crystal; case; method; remark; result
a-HfO2/a-InGaZnO4 interface with a nearby oxygen vacancy; distance to interface 1 = 6.3 Å, in a-InGaZnO4, nearest neighbors 2 × Ga, 1 × In; HISS; "one site in one model; one charge is only metastable; the glass itself may hold the carrier; a nearby site is lower; a lower state of another sort isn't counted; not converged with the cell's size; a lower structure may be missing; the same calculation in HSE06 missed its lab check"; thermodynamic transition level ε(+2/+1) relative to the valence band maximum of amorphous InGaZnO4 3.77 eV
N on O's site near the interface of amorphous Al2O3 on amorphous InGaZnO4; 0.2 Å into the amorphous InGaZnO4 from interface 1; hybrid DFT (HSE06); "one site in one model; the glass itself may hold the carrier; includes a wider rearrangement of the stack; this method missed its lab check"; "thermodynamic transition level ε(+4/+2) relative to the valence band maximum of amorphous InGaZnO4 1.83 eV; thermodynamic transition level ε(+2/0) relative to the valence band maximum of amorphous InGaZnO4 2.34 eV; thermodynamic transition level ε(+2/-1) relative to the valence band maximum of amorphous InGaZnO4 2.29 eV"
oxygen vacancy with incorporated chlorine near the interface between amorphous SiO2 and the amorphous InGaZnO4 beneath it; a-InGaZnO4 side of interface 2, d = 1.2 Å; hybrid DFT (HSE06); "one site in one model; one charge is only metastable; the glass itself may hold the carrier; this method missed its lab check"; "thermodynamic transition level ε(+1/0) relative to the valence band maximum of amorphous InGaZnO4 3.27 eV; thermodynamic transition level ε(+1/-1) relative to the valence band maximum of amorphous InGaZnO4 3.20 eV; thermodynamic transition level ε(0/-1) relative to the valence band maximum of amorphous InGaZnO4 3.13 eV"